Calculated properties

With r²SCAN, we obtain for Ti$_{9}$ZnBi$_{2}$ (space group P4/mmm) a heat of formation of -0.11 eV per atom.

Calculations on Ti2FeCo (space group P4/mmm) with r²SCAN yield a heat of formation of -0.32 eV per atom.

Calculations on Ni$_{2}$Rh$_{3}$Pt (space group C2/m) with r²SCAN yield a heat of formation of -0.01 eV per atom.

Calculations on Mn$_{21}$Si$_{2}$C$_{6}$ (space group R3) with r²SCAN yield a heat of formation of 0.01 eV per atom.

Calculations on Sn3Bi8 (space group P-1) with r2SCAN+rVV10 yield a heat of formation of 0.10 eV per atom.

With r2SCAN+rVV10, we obtain for KMgZnCl5 (space group #15) a heat of formation of -1.96 eV per atom.

With r2SCAN+rVV10, we obtain for RbK2GaSb2 (space group #72) a heat of formation of -0.52 eV per atom.

With r²SCAN, we obtain for Gd(CN$_{2}$)Cl (space group P2$_{1}$/m) a heat of formation of -1.37 eV per atom.

Calculations on V$_{2}$MnIr$_{2}$CuGa$_{2}$ (space group P$\bar{4}$m2) with r²SCAN yield a heat of formation of -0.38 eV per atom.

With r2SCAN+U, we obtain for Mn$_{2}$Pd$_{3}$O$_{8}$ (space group C2/m) a heat of formation of -1.06 eV per atom.

With r2SCAN+rVV10, we obtain for YAuBi2 (space group I4/mmm) a heat of formation of -0.55 eV per atom.

With r²SCAN, we obtain for Y$_{3}$Fe$_{2}$Ru$_{4}$ (space group P$\bar{1}$) a heat of formation of -0.25 eV per atom.

With r²SCAN, we obtain for Sc$_{3}$Pd$_{5}$In (space group P6$_{3}$/mcm) a heat of formation of -0.84 eV per atom.

Calculations on FeRhPtZn (space group F$\bar{4}$3m) with r²SCAN yield a heat of formation of -0.43 eV per atom.

With r²SCAN, we obtain for Mg$_{5}$Pd$_{2}$Sn$_{2}$ (space group Cmce) a heat of formation of -0.34 eV per atom.

Calculations on Sc$_{4}$Rh$_{2}$CuAu (space group R$\bar{3}$m) with r²SCAN yield a heat of formation of -0.78 eV per atom.